When NbMo7AsSe [P4mm, #99] is calculated with r2SCAN+D4, the volume is 16.7 Å³ per atom.

We ran r2SCAN on Tc3Ge [P63/mmc, #194] (spin polarisation off) and found that its volume is 14.2 Å³ per atom.